Calculated properties

r2SCAN+rVV10 with HSE06 band edges predicts that trigonal HfS₂(0001) covered by rock-salt NbN(100) (remark: this method failed a lab check: a barrier's change between two metals on one substrate) has an n-type barrier height of 0.218 eV and a p-type barrier height of 1.63 eV.